First-principles data

HSE predicts that C on O's site with added H near the interface of amorphous Al2O3 on amorphous InGa3Zn2O8 (5.9 Å into the amorphous InGa3Zn2O8 from interface 1) (remark: one site in one model; one charge is only metastable; the glass itself may hold the carrier; includes a wider rearrangement of the stack; this method missed its lab check) has a transition level above valence band of amorphous InGa3Zn2O8 (+3/+2) of 3.29 eV.
HISS predicts that substitutional In on an Hf site near the amorphous HfO$_2$/amorphous InGa$_3$Zn$_2$O$_8$ interface (site in the amorphous HfO$_2$ film, 0.4 Å off interface 1, CN = 6 (O)) (remark: one site in one model; a metastable level in HSE06; involves a charge at which the stack's own anions bond to each other; not converged with the cell's size; the same calculation in HSE06 missed its lab check) has a transition level above valence band of amorphous InGa3Zn2O8 (+1/0) of 2.69 eV.